DFT results

When cubic RuSi31 (No. 217) is calculated with r2SCAN, the rigidity modulus is 66 GPa and the modulus of elasticity is 161 GPa.
We ran r2SCAN+rVV10 on the (11-22) hexagonal hafnium diboride surface and found that its WF is 4.0 eV. When HfB2 (P6/mmm) is measured, the work function is 3.5 eV (thermionic emission).
When Y2MgIr2 (Immm) is calculated with r2SCAN, the crystallographic density D_x is 9.32 g/cm3, the cohesive energy (E_coh) is 5.64 eV atom⁻¹ and the D(E_F) is 0.461 per eV per atom.
When FeGa3 (P42/mnm) is calculated with r2SCAN, the magnetization M is 0.0 Bohr magnetons per atom.
We ran r2SCAN on the (111) surface of Si31P (I-43m) and found that its γ_surf is 1.5 J m⁻².
We ran r2SCAN on Zn16TeS15 (I-43m) and found that its crystallographic density D_x is 4.28 g/cm3, its decomposition energy (negative if stable) is 14 meV atom⁻¹ and its cohesive energy (E_coh) is 3.13 eV atom⁻¹.
We ran r2SCAN+rVV10 on CaCo2Ge2 (I4/mmm) and found that its magnetization M is 0.0 Bohr magnetons per atom.
We ran r2SCAN, against HSE06's band edges on substitutional carbon on the nitrogen site (C_N) in wurtzite aluminum nitride (No. 186) and found that its donor ionization energy ΔE_D from the conduction band edge is 4.67 eV, its defect acceptor level above the valence band edge is 1.89 eV and its energy separation between the deepest defect level and the nearest band edge is 1.89 eV.